First-principles data

Calculations on P2W3 (P-4m2) with DFT (r2SCAN) yield a volume per atom of 14.8 Å³/atom.